First-principles data

RhH3 (space group P4/nmm) by r2SCAN -> calculated density 6.02 g/cm³, decomposition energy ΔEd (compound minus competing phases) 73 meV per atom, cohesion energy 3.07 eV/atom, electronic density of states at the Fermi level N(EF) 0.169 per eV per atom
InTeSe (space group P2₁/c) by r²SCAN+rVV10 -> calculated density 5.80 g/cm³, decomposition energy ΔEd (compound minus competing phases) 105 meV per atom, cohesion energy 3.01 eV/atom
YRhAl₅ (space group P4/mmm) by r2SCAN -> calculated density 4.32 g/cm³, decomposition energy ΔEd (compound minus competing phases) 28 meV per atom, cohesion energy 4.60 eV/atom, electronic density of states at the Fermi level N(EF) 0.26 per eV per atom
LaCr₃O₆ (space group Pnma) by r²SCAN+U -> calculated density 5.79 g/cm³, decomposition energy ΔEd (compound minus competing phases) 53 meV per atom
BaTb₂S₄ (space group Pnma) by r²SCAN+rVV10 -> calculated density 5.40 g/cm³, decomposition energy ΔEd (compound minus competing phases) -61 meV per atom [measured: density = 5.32 g/cm³ (CaFe2O4 type, X-ray density)]
K₁₀Ge(PO₄)₄ (space group P1) by r²SCAN+rVV10 -> calculated density 2.74 g/cm³, cohesion energy 4.73 eV/atom
AcAl₂N₃ (space group Cmc2₁) by r2SCAN -> calculated density 6.57 g/cm³, decomposition energy ΔEd (compound minus competing phases) 36 meV per atom, cohesion energy 5.69 eV/atom
Mg₄Rh₇As₆ (space group Im3̄m) by r2SCAN -> calculated density 7.98 g/cm³, decomposition energy ΔEd (compound minus competing phases) -71 meV per atom, cohesion energy 4.35 eV/atom, electronic density of states at the Fermi level N(EF) 0.33 per eV per atom
PbSiF₆ (space group P4₂/mcm) by r²SCAN+rVV10 -> calculated density 5.68 g/cm³, decomposition energy ΔEd (compound minus competing phases) 39 meV per atom, cohesion energy 4.78 eV/atom
YGaC (space group Cmcm) by vdW-DF-cx -> calculated density 6.01 g/cm³, decomposition energy ΔEd (compound minus competing phases) 102 meV per atom, electronic density of states at the Fermi level N(EF) 0.15 per eV per atom
FeCoPd₂ (space group P4/mmm) by r2SCAN -> calculated density 10.13 g/cm³, decomposition energy ΔEd (compound minus competing phases) 121 meV per atom, cohesion energy 4.41 eV/atom, electronic density of states at the Fermi level N(EF) 0.72 per eV per atom
Cs₃Au₇ (space group Cmmm) by r²SCAN+rVV10 -> calculated density 10.46 g/cm³, decomposition energy ΔEd (compound minus competing phases) -35 meV per atom, cohesion energy 3.14 eV/atom, electronic density of states at the Fermi level N(EF) 0.21 per eV per atom
InAsSe₃ (space group P3m1) by r²SCAN+rVV10 -> calculated density 5.80 g/cm³, decomposition energy ΔEd (compound minus competing phases) 29 meV per atom, cohesion energy 3.14 eV/atom
SnBi3 (space group Im-3m) by r²SCAN+rVV10 -> calculated density 9.55 g/cm³, decomposition energy ΔEd (compound minus competing phases) 72 meV per atom, cohesion energy 2.70 eV/atom, electronic density of states at the Fermi level N(EF) 0.50 per eV per atom
VMn₇Co₄Zn₂Ga₂ (space group P4̄2m) by r2SCAN -> calculated density 7.68 g/cm³, decomposition energy ΔEd (compound minus competing phases) 102 meV per atom, cohesion energy 3.57 eV/atom, electronic density of states at the Fermi level N(EF) 0.39 per eV per atom
Sr₃Al₂Ge₂ (space group Immm) by r2SCAN -> calculated density 3.87 g/cm³, decomposition energy ΔEd (compound minus competing phases) -55 meV per atom, cohesion energy 3.51 eV/atom, electronic density of states at the Fermi level N(EF) 0.27 per eV per atom
CuAsP (space group P2₁/c) by PBEsol -> calculated density 5.38 g/cm³, decomposition energy ΔEd (compound minus competing phases) 50 meV per atom
Ta₃VB₈ (space group Fmmm) by r2SCAN -> calculated density 10.62 g/cm³, cohesion energy 7.21 eV/atom, electronic density of states at the Fermi level N(EF) 0.298 per eV per atom
TiRuSi (space group P6̄2m) by PBEsol -> calculated density 7.02 g/cm³, decomposition energy ΔEd (compound minus competing phases) 35 meV per atom, electronic density of states at the Fermi level N(EF) 0.61 per eV per atom
MnB₄ (space group P4₂/nmc) by r2SCAN -> calculated density 4.60 g/cm³, decomposition energy ΔEd (compound minus competing phases) 422 meV per atom, cohesion energy 5.41 eV/atom, electronic density of states at the Fermi level N(EF) 0.19 per eV per atom [measured: MnB4 (monoclinic): density = 4.45 g/cm³ (theoretical density)]
BaPt₂Ag (space group R3̄m) by r2SCAN -> calculated density 10.34 g/cm³, cohesion energy 4.56 eV/atom, electronic density of states at the Fermi level N(EF) 0.407 per eV per atom
DyNiSi (space group Pnma) by r2SCAN -> calculated density 8.22 g/cm³, decomposition energy ΔEd (compound minus competing phases) -22 meV per atom, electronic density of states at the Fermi level N(EF) 0.57 per eV per atom
BaSrMn₂O₆ (space group Fm3̄m) by r²SCAN+U -> calculated density 6.24 g/cm³, decomposition energy ΔEd (compound minus competing phases) 104 meV per atom
Rb₃HgO(PO₄) (space group Cm) by r2SCAN -> calculated density 3.89 g/cm³, decomposition energy ΔEd (compound minus competing phases) 117 meV per atom, cohesion energy 3.88 eV/atom
KHg₂AlTe₄ (space group C222₁) by r2SCAN -> calculated density 5.84 g/cm³, decomposition energy ΔEd (compound minus competing phases) 45 meV per atom, cohesion energy 2.34 eV/atom
LaRh3O6 (space group Cmcm) by r2SCAN -> calculated density 6.74 g/cm³, decomposition energy ΔEd (compound minus competing phases) 20 meV per atom, cohesion energy 5.35 eV/atom
CaCu₂O₃ (space group Cmmm) by r²SCAN+U -> calculated density 5.01 g/cm³
molybdenite (MoS₂) (space group P6₃/mmc) by rev-vdW-DF2 -> calculated density 4.90 g/cm³, decomposition energy ΔEd (compound minus competing phases) 5 meV per atom [measured: density = 5060 kg/m³ (hexagonal, 298 K)]
Ra₂LaHg₂Zn (space group P4/mmm) by r2SCAN -> calculated density 8.42 g/cm³, cohesion energy 1.92 eV/atom, electronic density of states at the Fermi level N(EF) 0.672 per eV per atom
IrBe₂Al (space group Fm3̄m) by PBEsol -> calculated density 9.05 g/cm³, decomposition energy ΔEd (compound minus competing phases) 288 meV per atom, electronic density of states at the Fermi level N(EF) 0.35 per eV per atom
BeV4Se7S (space group R3m) by r2SCAN -> calculated density 5.21 g/cm³, decomposition energy ΔEd (compound minus competing phases) 5 meV per atom, cohesion energy 4.29 eV/atom
RhTe₂ (space group R3̄m) by r2SCAN -> calculated density 7.50 g/cm³, decomposition energy ΔEd (compound minus competing phases) 77 meV per atom, cohesion energy 3.72 eV/atom, electronic density of states at the Fermi level N(EF) 0.44 per eV per atom [measured: RhTe2 (pyrite, Pa-3): density = 8.84 g/cm³ (polycrystal)]